When an O atom (bonded to 3 In and 1 Ga; 2.86 Å from the defect) at an O vacancy holding two H (charge 0; as two H on metals; the missing O was bonded to 2 In and 1 Ga; nearest metals Ga at 1.8 Å, In at 2.3 Å, Zn at 2.8 Å, In at 2.9 Å and Zn at 3.5 Å) in melt-quenched amorphous InGaZnO4 (quench rate 270 K/ps) is calculated with LAK on r2SCAN geometries (remark: such values missed their lab check; a learned potential made the glass; includes a lasting rearrangement of the glass), the NQCC C_Q for ¹⁷O is -1.67 MHz.

We ran HSE06 on r2SCAN geometries on an O atom (bonded to 4 In at 2.20 to 2.44 Å) in amorphous indium gallium zinc oxide with an atomic ratio of In:Ga:Zn = 10:1:1 (quenched structure 2, no defects) (remark: such values missed their lab check; a learned potential made the glass; the sign means little, as η is near 1) and found that its NQCC C_Q for ¹⁷O is 2.82 MHz.

We ran r²SCAN on an O atom (bonded to 3 Ga; 3.81 Å from the defect) at an O vacancy holding two H (charge 0; as two H on metals; the missing O was bonded to 1 In, 2 Ga and 1 Zn; nearest metals Zn at 1.9 Å, Ga at 2.0 Å, In at 2.2 Å, Ga at 3.0 Å and Ga at 3.2 Å) in amorphous indium gallium zinc oxide with an atomic ratio of In:Ga:Zn = 1:2:1 (remark: such values missed their lab check; a learned potential made the glass; includes a lasting rearrangement of the glass) and found that its NQCC C_Q for ¹⁷O is 5.20 MHz and its quadrupolar asymmetry parameter ηQ is 0.22.

We ran r²SCAN on an O atom (bonded to 3 In and 1 Ga; 3.26 Å from the defect) at an O vacancy holding one H (charge -1; as H on metal; the missing O was bonded to 1 In and 2 Ga; nearest metals Ga at 1.9 Å, Ga at 2.1 Å, In at 2.2 Å, In at 3.5 Å and Ga at 3.7 Å) in amorphous indium-gallium oxide (1:1 In:Ga) (remark: such values missed their lab check; a learned potential made the glass; metals trap two of the electrons, and in HSE06 such forms are almost never as stable as charge +1) and found that its NQCC C_Q for ¹⁷O is -1.80 MHz and its quadrupolar asymmetry parameter ηQ is 0.85.

We ran HSE06 on r2SCAN geometries on an O atom (bonded to 2 In and 2 Zn; 3.13 Å from the defect) at an O vacancy (charge 0; the missing O was bonded to 2 In and 2 Zn; nearest metals Zn at 1.6 Å, In at 2.0 Å, Zn at 2.1 Å, In at 2.3 Å and Zn at 3.4 Å) in amorphous indium-zinc oxide (1:1 In:Zn) (remark: such values missed their lab check; a learned potential made the glass; it may ionize in a larger cell; the sign means little, as η is near 1) and found that its NQCC C_Q for ¹⁷O is 1.76 MHz.

When an O atom (bonded to 2 Ga and 1 Zn at 1.79 to 1.94 Å) in amorphous indium gallium zinc oxide with an atomic ratio of In:Ga:Zn = 1:1:2 (quenched structure 1, no defects) is calculated with r²SCAN (remark: such values missed their lab check; a learned potential made the glass), the NQCC C_Q for ¹⁷O is 4.39 MHz and the quadrupolar asymmetry parameter ηQ is 0.45.

When an O atom (bonded to 4 In at 2.10 to 2.25 Å) in amorphous indium gallium zinc oxide with an atomic ratio of In:Ga:Zn = 2:1:1 (quenched structure 7, no defects) is calculated with HSE06 on r2SCAN geometries (remark: such values missed their lab check; a learned potential made the glass), the NQCC C_Q for ¹⁷O is -1.07 MHz.

When an O atom (bonded to 3 In and 1 Zn at 2.08 to 2.21 Å) in amorphous indium gallium zinc oxide with an atomic ratio of In:Ga:Zn = 4:2:3 (quenched structure 4, no defects) is calculated with LAK on r2SCAN geometries (remark: such values missed their lab check; a learned potential made the glass), the NQCC C_Q for ¹⁷O is 1.94 MHz.

When an O atom (bonded to 3 In and 1 Zn at 1.95 to 2.29 Å) in amorphous indium gallium zinc oxide with an atomic ratio of In:Ga:Zn = 3:1:2 (quenched structure 7, no defects) is calculated with r²SCAN (remark: such values missed their lab check; a learned potential made the glass), the NQCC C_Q for ¹⁷O is -1.94 MHz and the quadrupolar asymmetry parameter ηQ is 0.49.

We ran HSE06 on r2SCAN geometries on an O atom (of a hydroxyl; neighbours In at 2.18 Å (which has 6 O), Zn at 2.20 Å (6 O), In at 2.25 Å (6 O); H at 0.978 Å; 0.98 Å from the defect) at interstitial H (charge +1; as a hydroxyl; nearest metals In at 2.6 Å, Zn at 2.6 Å, In at 2.6 Å, In at 2.6 Å and In at 2.7 Å) in amorphous indium gallium zinc oxide with an atomic ratio of In:Ga:Zn = 5:1:3 (remark: such values missed their lab check; a learned potential made the glass) and found that its NQCC C_Q for ¹⁷O is -4.99 MHz and its quadrupolar asymmetry parameter ηQ is 0.16.

We ran HSE06 on r2SCAN geometries on an O atom (bonded to 3 In and 1 Zn; 3.16 Å from the defect) at an O vacancy (charge 0; the missing O was bonded to 1 In, 1 Ga and 1 Zn; nearest metals Ga at 1.4 Å, Zn at 1.6 Å, In at 2.4 Å, Ga at 3.1 Å and In at 3.4 Å) in amorphous indium gallium zinc oxide with an atomic ratio of In:Ga:Zn = 1:3:2 (remark: such values missed their lab check; a learned potential made the glass) and found that its NQCC C_Q for ¹⁷O is 2.87 MHz.

When an O atom (neighbours Ga at 1.80 Å (which has 4 O), Zn at 1.91 Å (4 O), Zn at 1.94 Å (4 O); 3.54 Å from the defect) at an O vacancy (charge +2; the missing O was bonded to 1 In and 3 Zn; nearest metals Zn at 1.8 Å, Zn at 2.7 Å, In at 3.1 Å, Zn at 3.5 Å and Ga at 3.6 Å) in amorphous indium gallium zinc oxide with an atomic ratio of In:Ga:Zn = 2:1:2 is calculated with LAK on r2SCAN geometries (remark: such values missed their lab check; a learned potential made the glass; includes a lasting rearrangement of the glass; the sign means little, as η is near 1), the NQCC C_Q for ¹⁷O is -4.37 MHz and the quadrupolar asymmetry parameter ηQ is 0.89.